DFT results

DFT-PBE run on PX-phase TiPbO3, +0.75% biaxial strain in the (001) plane finished: hole mass (harmonic mean over directions) = 1.225 m_e, energy relative to the unstrained cell = 0.197 meV/atom, mean in-plane stress, positive in tension = 0.553 GPa
DFT-PBEsol run on Al2GaAsSb2 [Cm, #8] finished: hole mass (harmonic mean over directions) = 0.141 m_e, shear modulus (Hill average) = 32.74 GPa, Young's modulus (Hill average) = 82.75 GPa, Poisson's ratio (Hill average) = 0.264, Vickers hardness (empirical estimate) = 4.944 GPa
SCAN run on ordered Hf0.5Zr0.5NiSn [R3m, #160] finished: hole mass (harmonic mean over directions) = 0.524 m_e
WC run on ScInN2 [P4/mmm], -0.75% uniaxial strain along [001] (remark: doubtful) finished: hole mass (harmonic mean over directions) = 0.529 m_e
DFT-PBEsol run on ordered Ga0.5Al0.5P [Cm, #8] finished: hole mass (harmonic mean over directions) = 0.338 m_e
PBE+D3(BJ) run on Bi2Sb4Se6Te3, free-standing 2D crystal, +2.4% biaxial strain in its plane finished: hole mass (harmonic mean over directions) = 0.935 m_e
DFT-PBE run on ordered Hf0.4Zr0.6O2 [I4/mmm, #139] (remark: doubtful) finished: hole mass (harmonic mean over directions) = 0.743 m_e
WC run on ordered InSe0.25S0.75 [Pm, #6], +1.2% shear strain between [001] and [010] finished: hole mass (harmonic mean over directions) = 0.304 m_e
DFT-r2SCAN run on SiO2 [C2/c, #15] (remark: doubtful) finished: hole mass (harmonic mean over directions) = 2.762 m_e
RPBE run on MgZnSi2N4 [Pc], +2.4% uniaxial strain along [010] finished: hole mass (harmonic mean over directions) = 1.161 m_e
DFT-PBEsol run on ordered Sc0.5Al0.5N [P3m1, #156], at 5 GPa finished: hole mass (harmonic mean over directions) = 2.112 m_e
DFT (LDA) run on Hf3CaBa2O9 [Cmmm, #65] (remark: doubtful) finished: hole mass (harmonic mean over directions) = 1.196 m_e
DFT-PBEsol run on TiCu2Cs2Se4 [P42/mcm, #132], at 2 GPa (remark: doubtful) finished: hole mass (harmonic mean over directions) = 1.199 m_e
DFT-PBEsol run on Ti2PbSiO8 [P3m1, #156], at 3 GPa (remark: doubtful) finished: hole mass (harmonic mean over directions) = 2.547 m_e
DFT (LDA) run on ordered WS0.25Se1.75 [Pm, #6], +3.6% shear strain between [010] and [001] finished: hole mass (harmonic mean over directions) = 0.825 m_e
DFT-PBEsol run on ilmenite-type MgGeO3 (remark: doubtful) finished: hole mass (harmonic mean over directions) = 2.033 m_e